Computed values

When Ba2CaO3 (C2/c, monoclinic) (+1.2% shear strain between [001] and [010]) is calculated with DD-r²SCANH, the calculated smallest direct gap is 5.711 eV. When LaYMn2Fe2P4 (C222, orthorhombic) is calculated with PBEsol, the bulk modulus is 142 GPa. We ran revTPSS on Cu3Zn (Pmm2, orthorhombic) and found that its density of states within about 0.2 eV of the Fermi level is 0.260 states/eV per atom and its mean Fermi velocity is 9.937 10⁵ m/s. When CdTi2Mo (P4/mmm, tetragonal) is calculated with r²SCAN (remark: doubtful), the Drude plasma energy (along c) is 3.811 eV.